Cs2GeSe4 (P-1), neutral Se-on-Ge antisite defect (SeGe), 28-atom supercell, referenced to the pure elements
functional: DFT (PBEsol)
formation energy: 1.80 eV